Calculated properties

Compound, Symmetry, System, Functional, Remark, Result
MgTiHgGa, Pmmm, -, PBEsol, -, transverse speed of sound in a polycrystal 2.474 km/s; elastic Debye temperature 316.3 K
Ba₂HfTaO₆, P4/mmm, -, MS-PBEl, -, density of states within about 0.2 eV of the Fermi level 0.242 states/eV per atom
LuAlC, Cmcm, -, PET-MAD-S 1.6 (machine-learned potential), without LO-TO splitting, highest zone-center phonon frequency 627 cm⁻¹
C14H8O2, P21/c, at 1.5 GPa, rev-vdW-DF2, -, mean electron effective mass 2.52 electron masses
TiNi2Si6, Immm, -, MACE-MPA-0 (machine-learned potential), -, formation energy -0.28 eV per atom
Hf₂TaV₃C₄, P3̄m1, -, HSE06, -, net magnetic moment 0.30 μB per atom
Ag₂HgGeSOTe₂, P1, "+1% biaxial strain in (001), no Poisson relaxation", r2SCAN, doubtful: it relaxed to a cell whose proportions differ from the given one's by over 8%, computed band gap 0.08 eV
AlB3N4, Cm, -, GFN1-xTB (tight binding), doubtful: it relaxed to a cell whose proportions differ from the given one's by over 8%, volume 9.4 Å³ per atom
AgSb2Br12, P-1, "+2.4% biaxial strain in the (001) plane, other dimensions held", rVV10, -, computed band gap 0.00 eV
Cu₇Sn₃, C2/m, "ε_[001] = -1.5%, uniaxial", PET-OMat-S (machine-learned potential), -, "energy relative to the unstrained cell 0.399 meV/atom; uniaxial stress, positive in tension -0.594 GPa"
C₁₈F₁₂, C2/c, -, GW (G0W0@r2SCAN), -, computed band gap 4.56 eV
RbSO4F, P-1, -, r2SCAN, doubtful, hole mass (harmonic mean over directions) 7.130 m_e